Relaxed structures from a DFT study of Pd on Au's site at the 1/2⟨110⟩ 60° dislocation in Au (Fm-3m)

They can include metastable forms and reference structures, such as a clean host or a free molecule. Learned potentials proposed many of the starting structures, and made any amorphous part.

The defect in the dipole's cell (Au629Pd), relaxed in PBEsol with the first 426 atoms held:
630
Lattice="43.9403 0 -0.7218 1.2405 28.2963 0.7132 0 0 8.6613" pbc="T T T"
Au 30.898 0.944 -0.379
Au 36.045 0.956 -0.277
Au 27.482 3.318 -0.309
Au 32.586 3.256 -0.284
Au 22.343 3.484 -0.265
Au 42.462 10.467 -0.264
Au 44.093 12.923 -0.321
Au 37.706 3.279 -0.156
Au 29.203 5.614 -0.243
Au 34.266 5.583 -0.192
Au 24.117 5.735 -0.234
Au 30.933 7.942 -0.177
Au 25.957 8.037 -0.189
Au 40.888 8.031 -0.162
Au 37.557 10.347 -0.157
Au 39.202 12.779 -0.186
Au 40.848 15.215 -0.201
Au 42.473 17.647 -0.219
Au 41.219 1.049 -0.068
Au 39.33 5.637 -0.109
Au 35.922 7.942 -0.146
Au 32.637 10.303 -0.128
Au 27.719 10.375 -0.126
Au 29.42 12.727 -0.066
Au 34.316 12.698 -0.105
Au 35.974 15.122 -0.09
Au 37.597 17.567 -0.061
Au 42.842 3.41 -0.025
Au 31.095 15.093 -0.016
Au 32.749 17.485 0.031
Au 39.181 20.022 -0.03
Au 34.386 19.933 0.081
Au 32.21 22.332 0.143
Au 37.485 22.38 0.122
Au 33.931 24.628 0.185
Au 3.418 10.666 0.269
Au 39.146 24.696 0.317
Au 30.442 26.945 0.264
Au 35.608 26.94 0.29
Au 1.867 8.208 0.388
Au 1.799 15.387 0.369
Au 40.818 26.998 0.543
Au 42.774 22.468 0.58
Au 0.494 5.775 0.713
Au 44.384 24.811 0.692
Au 2.457 1.239 0.805
Au 4.097 3.591 0.917
Au 33.466 0.942 1.093
Au 28.332 0.979 1.065
Au 7.662 1.351 1.085
Au 30.035 3.273 1.136
Au 35.143 3.259 1.212
Au 24.919 3.391 1.15
Au 19.751 3.582 1.217
Au 31.735 5.588 1.218
Au 26.666 5.664 1.198
Au 21.545 5.822 1.233
Au 5.761 5.899 1.224
Au 43.357 8.107 1.224
Au 40.011 10.398 1.245
Au 41.647 12.837 1.196
Au 43.294 15.285 1.17
Au 38.634 0.983 1.28
Au 9.334 3.659 1.262
Au 14.542 3.7 1.284
Au 36.798 5.597 1.295
Au 16.305 5.97 1.303
Au 33.429 7.931 1.283
Au 28.44 7.978 1.257
Au 38.409 7.977 1.301
Au 23.492 8.119 1.263
Au 18.646 8.322 1.307
Au 30.175 10.324 1.317
Au 35.1 10.313 1.308
Au 36.76 12.731 1.304
Au 38.409 15.168 1.304
Au 40.026 17.601 1.315
Au 41.597 20.023 1.274
Au 43.805 1.14 1.448
Au 40.27 3.332 1.357
Au 41.872 5.698 1.374
Au 11.007 5.981 1.366
Au 9.122 8.33 1.445
Au 13.89 8.419 1.369
Au 31.869 12.694 1.362
Au 33.537 15.089 1.395
Au 35.174 17.517 1.433
Au 10.721 10.801 1.496
Au 36.775 19.988 1.486
Au 4.005 22.616 1.545
Au 2.067 27.171 1.468
Au 5.866 10.718 1.619
Au 7.485 13.149 1.627
Au 9.132 15.587 1.625
Au 32.012 19.907 1.557
Au 7.477 20.34 1.625
Au 34.857 22.341 1.558
Au 31.326 24.63 1.641
Au 5.604 24.982 1.56
Au 7.237 27.334 1.633
Au 4.296 8.295 1.67
Au 4.246 15.476 1.737
Au 5.88 17.917 1.686
Au 2.531 20.204 1.712
Au 40.108 22.419 1.679
Au 36.535 24.66 1.654
Au 33.023 26.926 1.703
Au 0.971 10.565 1.813
Au 2.598 13.026 1.765
Au 0.98 17.745 1.847
Au 38.207 26.967 1.826
Au 41.772 24.726 1.986
Au 43.414 27.073 2.108
Au 1.488 3.501 2.22
Au 3.093 5.848 2.314
Au 5.052 1.319 2.366
Au 30.898 0.944 2.508
Au 36.045 0.956 2.61
Au 10.262 1.38 2.627
Au 27.482 3.318 2.578
Au 32.586 3.256 2.603
Au 22.343 3.484 2.622
Au 6.723 3.623 2.591
Au 29.203 5.614 2.644
Au 42.462 10.467 2.623
Au 44.093 12.923 2.566
Au 44.024 20.101 2.555
Au 37.706 3.279 2.731
Au 11.938 3.695 2.737
Au 17.148 3.66 2.698
Au 34.266 5.583 2.695
Au 24.117 5.735 2.653
Au 18.942 5.908 2.709
Au 30.933 7.942 2.711
Au 35.922 7.942 2.741
Au 25.957 8.037 2.698
Au 40.888 8.031 2.725
Au 21.054 8.219 2.725
Au 37.557 10.347 2.73
Au 39.202 12.779 2.701
Au 40.848 15.215 2.687
Au 42.473 17.647 2.668
Au 41.219 1.049 2.819
Au 39.33 5.637 2.779
Au 8.383 5.939 2.796
Au 13.651 5.997 2.784
Au 11.514 8.386 2.846
Au 16.263 8.397 2.781
Au 32.637 10.303 2.759
Au 27.719 10.375 2.761
Au 29.42 12.727 2.821
Au 34.316 12.698 2.782
Au 35.974 15.122 2.797
Au 37.597 17.567 2.826
Au 42.842 3.41 2.863
Au 13.146 10.839 2.897
Au 31.095 15.093 2.871
Au 32.749 17.485 2.918
Au 39.181 20.022 2.857
Au 1.439 22.538 2.922
Au 3.031 24.902 2.941
Au 6.713 8.3 2.967
Au 8.297 10.752 2.992
Au 9.92 13.196 3.019
Au 34.386 19.933 2.969
Au 32.21 22.332 3.03
Au 37.485 22.38 3.009
Au 6.548 22.679 3.028
Au 4.653 27.264 2.984
Au 5.044 13.1 3.134
Au 6.69 15.538 3.118
Au 8.333 17.971 3.086
Au 4.998 20.283 3.091
Au 33.931 24.628 3.072
Au 8.168 25.039 3.072
Au 3.418 10.666 3.156
Au 3.428 17.845 3.199
Au 39.146 24.696 3.204
Au 30.442 26.945 3.151
Au 35.608 26.94 3.177
Au 9.827 27.364 3.191
Au 1.867 8.208 3.275
Au 1.799 15.387 3.256
Au 40.818 26.998 3.43
Au 42.774 22.468 3.467
Au 0.494 5.775 3.6
Au 44.384 24.811 3.579
Au 2.457 1.239 3.692
Au 4.097 3.591 3.804
Au 33.466 0.942 3.98
Au 28.332 0.979 3.952
Au 7.662 1.351 3.972
Au 30.035 3.273 4.023
Au 24.919 3.391 4.037
Au 35.143 3.259 4.099
Au 19.751 3.582 4.104
Au 9.334 3.659 4.149
Au 31.735 5.588 4.105
Au 26.666 5.664 4.085
Au 21.545 5.822 4.12
Au 5.761 5.899 4.111
Au 28.44 7.978 4.144
Au 43.357 8.107 4.111
Au 40.011 10.398 4.132
Au 41.647 12.837 4.083
Au 43.294 15.285 4.057
Au 38.634 0.983 4.167
Au 40.27 3.332 4.244
Au 14.542 3.7 4.171
Au 36.798 5.597 4.182
Au 16.305 5.97 4.191
Au 33.429 7.931 4.17
Au 38.409 7.977 4.188
Au 23.492 8.119 4.15
Au 18.646 8.322 4.194
Au 30.175 10.324 4.204
Au 35.1 10.313 4.195
Au 31.869 12.694 4.249
Au 36.76 12.731 4.191
Au 38.409 15.168 4.191
Au 40.026 17.601 4.202
Au 41.597 20.023 4.161
Au 43.805 1.14 4.335
Au 41.872 5.698 4.261
Au 11.007 5.981 4.253
Au 9.122 8.33 4.332
Au 13.89 8.419 4.257
Au 33.537 15.089 4.282
Au 35.174 17.517 4.32
Au 10.721 10.801 4.383
Au 32.012 19.907 4.444
Au 36.775 19.988 4.373
Au 34.857 22.341 4.445
Au 4.005 22.616 4.433
Au 5.604 24.982 4.447
Au 2.067 27.171 4.355
Au 5.866 10.718 4.506
Au 7.485 13.149 4.514
Au 9.132 15.587 4.512
Au 7.477 20.34 4.512
Au 31.326 24.63 4.528
Au 36.535 24.66 4.541
Au 7.237 27.334 4.52
Au 4.296 8.295 4.557
Au 4.246 15.476 4.624
Au 5.88 17.917 4.573
Au 2.531 20.204 4.599
Au 40.108 22.419 4.566
Au 33.023 26.926 4.59
Au 0.971 10.565 4.7
Au 2.598 13.026 4.652
Au 0.98 17.745 4.734
Au 38.207 26.968 4.713
Au 41.772 24.726 4.873
Au 43.414 27.073 4.996
Au 1.488 3.501 5.107
Au 3.093 5.848 5.201
Au 5.052 1.319 5.253
Au 30.898 0.944 5.395
Au 44.024 20.101 5.442
Au 36.045 0.956 5.497
Au 10.262 1.38 5.514
Au 27.482 3.318 5.465
Au 32.586 3.256 5.49
Au 22.343 3.484 5.51
Au 6.723 3.623 5.478
Au 29.203 5.614 5.531
Au 24.117 5.735 5.54
Au 42.462 10.467 5.51
Au 44.093 12.923 5.453
Au 37.706 3.279 5.618
Au 11.938 3.695 5.624
Au 17.148 3.66 5.586
Au 34.266 5.583 5.582
Au 18.942 5.908 5.596
Au 30.933 7.942 5.598
Au 35.922 7.942 5.628
Au 25.957 8.037 5.586
Au 40.888 8.031 5.612
Au 21.054 8.219 5.612
Au 32.637 10.303 5.647
Au 37.557 10.347 5.617
Au 27.719 10.375 5.648
Au 39.202 12.779 5.588
Au 40.848 15.215 5.574
Au 42.473 17.647 5.555
Au 41.219 1.049 5.706
Au 39.33 5.637 5.666
Au 8.383 5.94 5.683
Au 13.651 5.997 5.671
Au 11.514 8.386 5.733
Au 16.263 8.397 5.668
Au 29.42 12.727 5.709
Au 34.316 12.698 5.669
Au 35.974 15.122 5.685
Au 37.597 17.567 5.713
Au 39.181 20.022 5.744
Au 42.842 3.41 5.75
Au 13.145 10.839 5.784
Au 31.095 15.093 5.758
Au 32.749 17.485 5.805
Au 1.439 22.538 5.809
Au 3.031 24.902 5.828
Au 6.713 8.3 5.855
Au 8.297 10.752 5.879
Au 9.92 13.196 5.906
Au 34.386 19.933 5.856
Au 32.21 22.332 5.917
Au 37.485 22.38 5.896
Au 6.548 22.679 5.916
Au 4.653 27.264 5.871
Au 3.418 10.666 6.043
Au 5.044 13.1 6.021
Au 6.69 15.538 6.005
Au 8.333 17.971 5.973
Au 4.998 20.283 5.978
Au 33.931 24.628 5.959
Au 8.168 25.039 5.959
Au 30.442 26.945 6.038
Au 1.799 15.387 6.143
Au 3.428 17.845 6.086
Au 39.146 24.696 6.091
Au 35.608 26.94 6.064
Au 9.827 27.364 6.078
Au 1.867 8.208 6.162
Au 40.818 26.998 6.317
Au 42.774 22.468 6.354
Au 0.494 5.775 6.487
Au 44.384 24.811 6.466
Au 2.457 1.239 6.579
Au 4.097 3.591 6.692
Au 28.332 0.979 6.839
Au 33.466 0.942 6.867
Au 7.662 1.351 6.859
Au 30.035 3.273 6.91
Au 24.919 3.391 6.925
Au 43.294 15.285 6.944
Au 35.143 3.259 6.987
Au 19.751 3.582 6.991
Au 9.334 3.659 7.037
Au 31.735 5.588 6.992
Au 26.666 5.664 6.973
Au 21.545 5.822 7.007
Au 5.761 5.899 6.998
Au 28.44 7.978 7.031
Au 23.492 8.119 7.038
Au 43.357 8.107 6.999
Au 40.011 10.398 7.019
Au 41.647 12.837 6.971
Au 41.597 20.023 7.048
Au 38.634 0.983 7.053
Au 40.27 3.332 7.131
Au 14.542 3.7 7.058
Au 36.798 5.597 7.069
Au 41.872 5.698 7.149
Au 11.007 5.981 7.14
Au 16.305 5.97 7.078
Au 33.429 7.931 7.057
Au 38.409 7.977 7.075
Au 18.646 8.322 7.081
Au 13.89 8.419 7.144
Au 30.175 10.324 7.091
Au 35.1 10.313 7.083
Au 31.869 12.694 7.136
Au 36.76 12.731 7.079
Au 38.409 15.168 7.079
Au 40.026 17.601 7.09
Au 43.805 1.14 7.223
Au 9.122 8.33 7.219
Au 33.537 15.089 7.17
Au 35.174 17.517 7.208
Au 2.067 27.171 7.242
Au 10.721 10.801 7.27
Au 32.012 19.907 7.332
Au 36.775 19.988 7.26
Au 34.857 22.341 7.333
Au 4.005 22.616 7.32
Au 5.604 24.982 7.334
Au 4.296 8.295 7.444
Au 5.866 10.718 7.393
Au 7.485 13.149 7.402
Au 9.132 15.587 7.399
Au 7.477 20.34 7.399
Au 31.326 24.63 7.415
Au 36.535 24.66 7.429
Au 7.237 27.334 7.407
Au 2.598 13.026 7.539
Au 4.246 15.476 7.511
Au 5.88 17.917 7.461
Au 2.531 20.204 7.486
Au 40.108 22.419 7.454
Au 33.023 26.926 7.478
Au 0.971 10.565 7.586
Au 0.98 17.745 7.621
Au 38.207 26.967 7.601
Au 41.772 24.726 7.76
Au 43.414 27.073 7.883
Au 1.488 3.502 7.994
Au 5.052 1.319 8.14
Au 3.093 5.848 8.088
Au 44.024 20.101 8.33
Au 10.262 1.38 8.401
Au 6.723 3.623 8.365
Au 11.938 3.695 8.511
Au 17.148 3.66 8.472
Au 18.942 5.908 8.483
Au 21.054 8.219 8.499
Au 8.383 5.939 8.569
Au 13.651 5.997 8.558
Au 11.514 8.386 8.62
Au 16.263 8.397 8.555
Au 6.713 8.3 8.741
Au 13.146 10.839 8.671
Au 1.439 22.538 8.695
Au 3.031 24.902 8.715
Au 8.297 10.752 8.766
Au 9.92 13.196 8.793
Au 6.548 22.679 8.802
Au 8.168 25.039 8.846
Au 4.653 27.264 8.757
Au 5.044 13.1 8.908
Au 6.69 15.538 8.892
Au 8.333 17.971 8.86
Au 4.998 20.283 8.865
Au 3.428 17.845 8.973
Au 9.827 27.364 8.965
Au 25.761 1.047 -0.358
Au 20.598 1.245 -0.286
Au 24.539 12.895 -0.035
Au 26.215 15.231 0.035
Au 21.351 15.463 0.076
Au 27.896 17.573 0.1
Au 23.051 17.792 0.146
Au 29.636 19.94 0.146
Au 24.832 20.126 0.201
Pd 19.93 20.298 0.221
Au 26.919 22.432 0.218
Au 28.717 24.678 0.229
Au 21.736 22.586 0.268
Au 23.518 24.852 0.302
Au 25.268 27.094 0.326
Au 20.11 27.289 0.394
Au 23.182 1.142 1.118
Au 18.012 1.333 1.191
Au 12.849 1.399 1.217
Au 25.274 10.454 1.324
Au 20.419 10.672 1.358
Au 15.573 10.832 1.417
Au 26.976 12.796 1.393
Au 22.108 13.011 1.427
Au 12.357 13.234 1.533
Au 17.241 13.2 1.472
Au 28.652 15.142 1.456
Au 23.783 15.344 1.501
Au 18.916 15.557 1.535
Au 30.321 17.503 1.511
Au 14.024 15.636 1.565
Au 25.474 17.678 1.57
Au 20.614 17.912 1.594
Au 10.791 18.009 1.619
Au 15.719 18.012 1.606
Au 27.247 20.021 1.619
Au 12.459 20.395 1.638
Au 29.554 22.365 1.625
Au 9.081 22.723 1.625
Au 22.376 20.22 1.652
Au 17.465 20.358 1.651
Au 24.317 22.518 1.691
Au 19.22 22.649 1.705
Au 14.147 22.739 1.702
Au 26.114 24.76 1.71
Au 10.733 25.063 1.704
Au 27.856 27.005 1.733
Au 20.951 24.944 1.77
Au 15.844 25.055 1.783
Au 22.685 27.199 1.807
Au 12.408 27.381 1.825
Au 17.543 27.352 1.855
Au 25.761 1.047 2.529
Au 20.597 1.246 2.601
Au 15.431 1.386 2.658
Au 22.842 10.558 2.781
Au 17.998 10.772 2.828
Au 24.539 12.895 2.852
Au 19.677 13.12 2.893
Au 14.798 13.239 2.943
Au 26.215 15.231 2.923
Au 21.35 15.462 2.962
Au 11.576 15.625 3.033
Au 16.472 15.61 2.992
Au 27.896 17.573 2.987
Au 23.045 17.795 3.033
Au 29.636 19.94 3.033
Au 13.255 18.025 3.052
Au 18.172 17.966 3.051
Au 24.83 20.126 3.085
Au 19.928 20.298 3.092
Au 9.964 20.379 3.069
Au 14.961 20.388 3.095
Au 26.921 22.433 3.105
Au 11.615 22.741 3.112
Au 28.718 24.678 3.117
Au 21.758 22.603 3.155
Au 16.684 22.714 3.159
Au 23.526 24.859 3.189
Au 18.398 25.01 3.224
Au 13.292 25.069 3.203
Au 25.27 27.097 3.213
Au 20.109 27.29 3.281
Au 14.978 27.382 3.298
Au 23.183 1.143 4.005
Au 18.013 1.333 4.079
Au 12.85 1.399 4.103
Au 25.274 10.455 4.211
Au 20.419 10.671 4.245
Au 15.573 10.831 4.304
Au 26.976 12.796 4.28
Au 22.107 13.011 4.314
Au 28.652 15.142 4.342
Au 12.357 13.235 4.421
Au 17.24 13.198 4.36
Au 23.782 15.344 4.388
Au 18.915 15.55 4.423
Au 30.321 17.503 4.399
Au 14.023 15.635 4.452
Au 25.471 17.679 4.456
Au 20.615 17.896 4.491
Au 10.791 18.01 4.505
Au 15.717 18.01 4.495
Au 27.247 20.022 4.506
Au 22.389 20.225 4.547
Au 12.46 20.395 4.525
Au 17.452 20.357 4.55
Au 29.555 22.365 4.512
Au 9.082 22.723 4.512
Au 24.324 22.52 4.579
Au 14.149 22.738 4.588
Au 19.216 22.667 4.605
Au 26.116 24.761 4.598
Au 10.732 25.063 4.591
Au 27.858 27.006 4.621
Au 20.953 24.948 4.658
Au 15.845 25.054 4.67
Au 22.687 27.201 4.694
Au 12.408 27.382 4.711
Au 17.543 27.352 4.742
Au 25.761 1.048 5.416
Au 20.597 1.246 5.488
Au 15.431 1.386 5.545
Au 22.842 10.558 5.668
Au 17.998 10.771 5.716
Au 24.539 12.896 5.739
Au 19.677 13.118 5.78
Au 14.799 13.239 5.831
Au 26.215 15.232 5.809
Au 21.35 15.463 5.854
Au 11.576 15.625 5.921
Au 16.472 15.61 5.88
Au 27.895 17.573 5.873
Au 23.046 17.795 5.922
Au 13.254 18.025 5.94
Au 18.172 17.966 5.939
Au 29.636 19.94 5.92
Au 24.831 20.126 5.976
Au 19.93 20.305 6.012
Au 9.964 20.379 5.956
Au 14.961 20.388 5.986
Au 26.92 22.433 5.992
Au 21.756 22.603 6.042
Au 11.615 22.741 5.998
Au 16.683 22.714 6.049
Au 28.718 24.678 6.004
Au 23.526 24.858 6.076
Au 18.397 25.01 6.116
Au 13.291 25.069 6.089
Au 25.271 27.097 6.1
Au 20.11 27.289 6.168
Au 14.977 27.383 6.185
Au 23.182 1.142 6.893
Au 18.013 1.333 6.966
Au 12.849 1.399 6.99
Au 25.274 10.455 7.098
Au 20.419 10.671 7.133
Au 15.573 10.832 7.191
Au 26.976 12.797 7.167
Au 22.108 13.01 7.201
Au 17.241 13.2 7.247
Au 28.653 15.143 7.229
Au 12.357 13.235 7.308
Au 23.783 15.345 7.275
Au 14.024 15.636 7.34
Au 18.916 15.556 7.311
Au 30.321 17.503 7.285
Au 25.474 17.679 7.343
Au 20.614 17.915 7.388
Au 10.791 18.009 7.393
Au 15.72 18.012 7.382
Au 27.247 20.021 7.393
Au 22.379 20.224 7.445
Au 12.459 20.395 7.412
Au 17.466 20.357 7.446
Au 29.553 22.365 7.4
Au 9.081 22.723 7.399
Au 24.317 22.518 7.468
Au 14.148 22.739 7.475
Au 19.217 22.651 7.503
Au 26.114 24.759 7.485
Au 20.951 24.943 7.545
Au 10.732 25.063 7.478
Au 27.856 27.005 7.508
Au 15.843 25.056 7.556
Au 22.685 27.198 7.581
Au 12.408 27.381 7.599
Au 17.542 27.352 7.629
Au 15.43 1.386 8.433
Au 22.842 10.558 8.555
Au 17.998 10.772 8.603
Au 19.677 13.12 8.667
Au 14.8 13.24 8.718
Au 11.576 15.625 8.808
Au 16.475 15.617 8.766
Au 13.255 18.025 8.826
Au 18.183 17.985 8.828
Au 9.964 20.379 8.843
Au 14.96 20.389 8.871
Au 11.614 22.741 8.885
Au 16.678 22.718 8.935
Au 18.397 25.01 9.001
Au 13.291 25.069 8.977
Au 14.977 27.383 9.072

The defect in the perfect supercell (Au242Pd), relaxed in PBEsol with the first 39 atoms held:
243
Lattice="22.5026 0 1.4436 12.5015 21.2157 1.4436 0 0 8.6613" pbc="T T T"
Au 7.501 7.072 1.444
Au 9.168 9.429 1.444
Au 8.334 4.715 2.887
Au 10.001 7.072 2.887
Au 6.667 9.429 2.887
Au 11.668 9.429 2.887
Au 18.336 11.787 2.887
Au 23.336 11.787 2.887
Au 20.002 14.144 2.887
Au 21.669 16.501 2.887
Au 7.501 7.072 4.331
Au 9.168 9.429 4.331
Au 20.836 11.787 4.331
Au 25.836 11.787 4.331
Au 22.503 14.144 4.331
Au 8.334 4.715 5.774
Au 10.001 7.072 5.774
Au 6.667 9.429 5.774
Au 11.668 9.429 5.774
Au 18.336 11.787 5.774
Au 23.336 11.787 5.774
Au 20.002 14.144 5.774
Au 21.669 16.501 5.774
Au 7.501 7.072 7.218
Au 9.168 9.429 7.218
Au 20.836 11.787 7.218
Au 25.836 11.787 7.218
Au 22.503 14.144 7.218
Au 8.334 4.715 8.661
Au 10.001 7.072 8.661
Au 6.667 9.429 8.661
Au 11.668 9.429 8.661
Au 18.336 11.787 8.661
Au 23.336 11.787 8.661
Au 20.002 14.144 8.661
Au 21.669 16.501 8.661
Au 20.836 11.787 10.105
Au 25.836 11.787 10.105
Au 22.503 14.144 10.105
Au 2.49 0 1.44
Au 7.499 0 1.443
Au 12.506 0.001 1.443
Au 17.524 -0.002 1.432
Au 19.177 2.334 1.433
Au 4.163 2.356 1.442
Au 9.168 2.357 1.443
Au 14.172 2.356 1.444
Au 5.833 4.714 1.443
Au 10.835 4.714 1.443
Au 15.838 4.711 1.443
Au 12.502 7.071 1.443
Au 17.503 7.067 1.443
Au 14.168 9.429 1.444
Au 10.835 11.789 1.443
Au 15.835 11.786 1.444
Au 12.5 14.149 1.443
Au 14.165 16.505 1.443
Au 4.994 0 2.886
Au 10.003 0 2.887
Au 15.012 0 2.885
Au 20.002 -0.001 2.869
Au 1.664 2.356 2.886
Au 6.666 2.356 2.886
Au 11.671 2.356 2.887
Au 16.676 2.351 2.885
Au 21.668 2.355 2.886
Au 3.333 4.714 2.886
Au 13.337 4.713 2.887
Au 18.34 4.703 2.884
Au 23.335 4.713 2.886
Au 5 7.071 2.887
Au 15.003 7.07 2.886
Au 20.002 7.067 2.886
Au 25.002 7.07 2.887
Au 16.669 9.427 2.887
Au 21.668 9.428 2.887
Au 26.669 9.428 2.887
Au 8.335 11.787 2.887
Au 13.334 11.789 2.887
Au 28.337 11.787 2.887
Au 10.001 14.148 2.887
Au 15 14.146 2.887
Au 25.004 14.145 2.887
Au 30.005 14.146 2.886
Au 11.664 16.512 2.884
Au 16.666 16.502 2.887
Au 26.672 16.504 2.887
Au 31.67 16.509 2.885
Au 13.326 18.865 2.884
Au 18.333 18.86 2.887
Au 23.337 18.86 2.887
Au 28.343 18.862 2.885
Au 33.329 18.88 2.875
Au 2.489 0 4.332
Au 7.499 0 4.33
Au 12.507 0 4.33
Au 17.51 -0.002 4.33
Au 22.494 0.002 4.329
Au 19.174 2.349 4.33
Au 4.163 2.356 4.33
Au 9.168 2.357 4.33
Au 14.174 2.355 4.33
Au 5.833 4.713 4.33
Au 10.835 4.714 4.33
Au 15.839 4.71 4.33
Au 20.836 4.711 4.33
Au 12.502 7.071 4.33
Au 17.504 7.065 4.33
Au 22.502 7.071 4.331
Au 14.169 9.428 4.33
Au 19.169 9.427 4.33
Au 24.169 9.429 4.331
Au 10.835 11.789 4.33
Au 15.835 11.787 4.33
Au 17.501 14.144 4.33
Au 27.504 14.145 4.33
Au 12.499 14.15 4.33
Au 14.164 16.506 4.33
Au 19.168 16.502 4.33
Au 24.17 16.503 4.33
Au 29.17 16.502 4.33
Au 15.829 18.861 4.33
Au 20.835 18.859 4.331
Au 25.84 18.86 4.33
Au 30.837 18.86 4.33
Au 4.996 0 5.774
Au 10.002 0 5.774
Au 15.012 0 5.776
Au 20.003 0.001 5.789
Au 1.66 2.353 5.774
Au 6.666 2.356 5.773
Au 11.67 2.356 5.774
Au 16.677 2.351 5.775
Au 21.669 2.355 5.773
Au 3.332 4.712 5.774
Au 13.337 4.713 5.773
Au 18.339 4.703 5.775
Au 23.336 4.713 5.774
Au 5 7.071 5.774
Au 15.004 7.07 5.773
Au 20.002 7.067 5.774
Au 25.002 7.071 5.774
Au 16.669 9.427 5.773
Au 21.668 9.428 5.774
Au 26.669 9.428 5.774
Au 8.335 11.788 5.774
Au 13.334 11.788 5.773
Au 28.336 11.786 5.774
Au 10.001 14.149 5.774
Au 15 14.146 5.774
Au 25.003 14.145 5.774
Au 30.004 14.144 5.774
Au 11.664 16.512 5.775
Au 16.666 16.503 5.773
Au 26.67 16.502 5.774
Au 31.67 16.504 5.773
Au 13.327 18.865 5.775
Au 18.333 18.86 5.774
Au 23.337 18.86 5.774
Au 28.339 18.859 5.774
Au 33.332 18.867 5.773
Au 2.491 -0.001 7.217
Au 7.5 0 7.217
Au 12.505 0.001 7.217
Au 17.525 -0.001 7.227
Au 22.481 0.001 7.227
Au 19.177 2.336 7.227
Au 4.163 2.355 7.217
Au 9.167 2.357 7.217
Au 14.172 2.356 7.216
Au 5.832 4.713 7.217
Au 10.835 4.714 7.217
Au 15.838 4.711 7.216
Au 20.835 4.706 7.218
Au 12.502 7.071 7.217
Au 17.503 7.067 7.217
Au 22.501 7.069 7.218
Au 14.169 9.429 7.217
Au 19.169 9.427 7.218
Au 24.168 9.429 7.218
Au 10.835 11.789 7.217
Au 15.835 11.786 7.217
Au 12.5 14.149 7.217
Au 17.501 14.145 7.217
Au 27.504 14.145 7.218
Au 14.165 16.505 7.217
Au 19.168 16.502 7.217
Au 24.17 16.503 7.218
Au 29.171 16.502 7.218
Au 15.832 18.86 7.216
Au 20.835 18.859 7.218
Au 25.84 18.86 7.218
Au 30.837 18.86 7.217
Au 4.996 0 8.661
Au 10.002 0.001 8.661
Au 15.011 0.001 8.66
Pd 20.002 0 8.66
Au 21.655 2.336 8.66
Au 1.66 2.353 8.659
Au 6.666 2.356 8.661
Au 11.669 2.357 8.661
Au 16.672 2.354 8.661
Au 3.331 4.712 8.66
Au 13.336 4.713 8.661
Au 18.338 4.704 8.66
Au 23.331 4.706 8.661
Au 5 7.071 8.661
Au 15.003 7.07 8.661
Au 20.001 7.066 8.661
Au 25 7.069 8.661
Au 16.669 9.427 8.661
Au 21.668 9.427 8.661
Au 26.669 9.428 8.661
Au 8.335 11.788 8.661
Au 13.334 11.789 8.661
Au 28.337 11.787 8.661
Au 10.002 14.15 8.661
Au 15 14.145 8.661
Au 25.004 14.145 8.662
Au 30.005 14.147 8.662
Au 11.665 16.511 8.661
Au 16.667 16.503 8.661
Au 26.672 16.503 8.662
Au 31.671 16.51 8.662
Au 13.332 18.861 8.66
Au 18.334 18.859 8.661
Au 23.337 18.86 8.661
Au 28.343 18.862 8.662
Au 33.329 18.881 8.669
Au 22.48 0 10.093
Au 20.834 4.705 10.103
Au 22.501 7.068 10.104
Au 19.169 9.427 10.105
Au 24.168 9.428 10.105
Au 17.501 14.145 10.104
Au 27.505 14.146 10.105
Au 19.168 16.502 10.105
Au 24.171 16.503 10.105
Au 29.175 16.509 10.105
Au 15.831 18.86 10.105
Au 20.836 18.859 10.105
Au 25.84 18.861 10.105
Au 30.851 18.879 10.104
